Calculated properties

compound & symmetry & system & theory & remark & energy of formation [eV] \\
\hline
Mo2Se3Te & P3m1 & neutral Se vacancy (site 1 of 3), 24-atom cell, from the pure elements & rev-vdW-DF2 & - & 3.25 \\
WPt6Zn & P4/mmm & neutral Pt vacancy (next to 8 Pt, 2 W and 2 Zn), 32-atom cell, from the pure elements & PET-OMat-S (machine-learned potential) & - & 1.59 \\
Hf2Co2Pt2ZnAl & P-4m2 & neutral antisite Hf on the Pt sublattice (Hf_Pt), 32-atom cell, chemical potentials of the pure elements & SevenNet-0 (machine-learned potential) & - & 1.94 \\
Ba2PtSi & R3m & neutral Pt vacancy (V_Pt), 28-atom cell, chemical potentials of the pure elements & PET-MAD-S 1.6 (machine-learned potential) & - & 2.70 \\
BaPd6Si4 & P-6m2 & neutral Si vacancy (V_Si) (8-fold site), 33-atom cell, chemical potentials of the pure elements & GGA-PBEsol & - & 1.36 \\
GeSi13 & Imm2 & neutral Si vacancy (V_Si) (site 6 of 7), germanium-rich, 70 atoms/cell & DFT-LDA & doubtful: it includes the strain energy of another functional's geometry & 3.23 \\
alpha-cristobalite germanium oxide & - & neutral O vacancy (V_O), germanium-rich, 24 atoms/cell & r2SCAN meta-GGA & - & 0.63 \\
NbWS3Te & Pm & neutral Nb vacancy (V_Nb), 36-atom cell, chemical potentials of the pure elements & HSE06+D3(BJ) & doubtful: it includes the strain energy of another functional's geometry & 6.81 \\
CaLaAsSe & R3m & neutral Se vacancy (V_Se), 28-atom cell, chemical potentials of the pure elements & SevenNet-0 (machine-learned potential) & - & 3.57 \\
InAlAsSb & Pmn21 & neutral antisite As on the Al sublattice (As_Al), 32-atom cell, chemical potentials of the pure elements & r2SCAN meta-GGA & - & 1.98 \\
Ca2Y2Au3 & R-3m & neutral Y vacancy (V_Y), 28-atom cell, chemical potentials of the pure elements & GGA-PBEsol & - & 1.87 \\
Ba2HgSb2 & Cmc21 & neutral antisite Hg on the Ba sublattice (Hg_Ba) (7-fold site), 30-atom cell, chemical potentials of the pure elements & HSE06 hybrid DFT & doubtful: it includes the strain energy of another functional's geometry & 3.04 \\
BaCaAu10 & Pmmm & neutral Au vacancy (V_Au) (site 2 of 5), 24-atom cell, chemical potentials of the pure elements & GGA-PBEsol & - & 0.95 \\
InGa2AlP4 & I-4 & neutral antisite Ga on the In sublattice (Ga_In), 40-atom cell, chemical potentials of the pure elements & r2SCAN+D3(BJ) & - & -0.30 \\
Zr6AuBi2 & P31m & neutral antisite Au on the Zr sublattice (Au_Zr) (11-fold site), 27-atom cell, chemical potentials of the pure elements & HSE06 hybrid DFT & doubtful: it includes the strain energy of another functional's geometry & 1.58 \\
Pb4Sn2S3Se3 & Pmm2 & neutral S vacancy (V_S) (site 1 of 3), 24-atom cell, chemical potentials of the pure elements & HSE06 hybrid DFT & doubtful: it includes the strain energy of another functional's geometry & 2.12 \\